Computed values

PBEsol gives Hf$_{2}$FeCu (Fm$\bar{3}$m) an enthalpy of formation of -0.21 eV atom⁻¹.

WC predicts that FeRh (Pmma) (remark: not the ground state; doubtful) has a Fermi velocity averaged over the Fermi surface of 2.359 10⁵ m/s.

PBEsol gives Sc$_{2}$RhSn (P4/mmm) a θ$_{D}$^el of 275.5 K.

MACE-MPA-0 (machine-learned potential) gives MnAg$_{2}$SnTe$_{4}$ (I$\bar{4}$2m) an enthalpy of formation of -0.18 eV atom⁻¹.